Computed values

HfZrO4 [Pc], W on Hf's site, polar orthorhombic phase, Hf and Zr in alternate (001) planes, charge -1, spin 3/2, about C1 symmetry, nucleus: Zr with 7 O at 2.05 to 2.24 Å, 3.41 Å from the atom with the most spin
functional: r2SCAN on HSE06 geometries
local spin population from Voronoi analysis: 0.011 electrons

4H-silicon carbide [P6$_3$mc], P$_\text{Si}$–As$_\text{Si}$ complex, 4H polytype, charge 0, Cs symmetry, local vibrational mode: the 2nd highest of 2, mostly of atoms other than the defect's P, in a phonon gap
functional: HSE06 at r2SCAN's lattice
remark: its lab check passed, but had no case like this; the structure may be metastable in r2SCAN
harmonic vibrational frequency: 670 1/cm

Si$_2$H$_6$(ads) → SiH$_3$SiH$_2$(ads) + H(ads) on Si-terminated tetragonal WSi$_2$(112), N(CH$_3$)$_2$-precovered at 4.0 nm⁻², surface cell area 1.24 nm²
functional: rev-vdW-DF2
remark: this method missed its lab check on clean surfaces' barriers
activation energy from the adsorbed reactant: 0.65 eV
reverse barrier height, E$_b$,rev, from products at infinite separation on the surface: 1.34 eV
transition-state energy referenced to the vapor-phase reactant: 0.31 eV
transition-state energy relative to that on the clean surface, both referenced to the gas phase: 0.42 eV

splitting of surface-bound Al(CH$_3$)$_2$Cl into adsorbed Al(CH$_3$)$_2$ and one chlorine adatom on the aluminum-terminated (110) face of Al$_3$Ta precovered with 8.6 carbon atoms per square nanometer, surface cell area 1.4 nm²
functional: rev-vdW-DF2
remark: this method missed its lab check on clean surfaces' barriers; the surface itself rearranges; an adsorbed state may be short-lived; it may split as it lands; the layer has a lower arrangement that the search missed; may include a further rebuilding of the surface; further bonds break past the saddle
activation energy from the adsorbed reactant: 0.45 eV